{"compound": "Ta9NbSeS3", "space_group": "P4mm", "method": "r2SCAN+rVV10", "imaginary part of the interband dielectric function at 0.5 eV": 87, "imaginary part of the interband dielectric function at 0.75 eV": 54, "imaginary part of the interband dielectric function at 1 eV": 35, "imaginary part of the interband dielectric function at 1.25 eV": 30, "imaginary part of the interband dielectric function at 1.5 eV": 28, "imaginary part of the interband dielectric function at 2 eV": 21}